{"formula": "zinc-blende GaAs", "observed": "band gap 1.4 eV (zincblende)", "xc": "GW (G0W0@PBE)", "calculated direct gap Eg,dir [eV]": 0.619}
{"formula": "TaWS2Se2", "case": "atomically thin sheet, in-plane εxx = εyy = +1.5%", "xc": "PW91", "DOS near EF (about ±0.2 eV) [states/eV per atom]": 0.431}
{"formula": "TiMo", "sg": "Pm-3m", "xc": "EAM (force field)", "average volume per atom [Å3/atom]": 16}
{"formula": "BeZnO2", "sg": "P3m1, No. 156", "case": "biaxially strained by +0.75% in the (0001) plane", "xc": "GGA-PBE", "perpendicular strain ε⊥ along the (0001) normal [%]": -0.388}